At the HLE17 level, AuNi4In in No. 65 shows a DOS near E_F (about ±0.2 eV) of 0.856 states/eV per atom.

At the DFT-PBEsol level, YAu2GaAl in P4/nmm shows a DOS near E_F (about ±0.2 eV) of 0.487 states/eV per atom.

According to SCAN+rVV10, ScTa6Nb2 in No. 164 (remark: doubtful) has a DOS near E_F (about ±0.2 eV) of 1.143 states/eV per atom.

According to OFR2, BaMgCu2P2 in P-3m1 has a DOS near E_F (about ±0.2 eV) of 0.091 states/eV per atom.